Simulation summary

Ti2VPt in P4/mmm, No. 123
functional: RPA@r2SCAN
formation energy: -0.53 eV atom⁻¹

ordered Hf2In0.5Al0.5 in P-6m2, No. 187
functional: HSE06
remark: doubtful: it includes the strain energy of another functional's geometry
formation energy: -0.21 eV atom⁻¹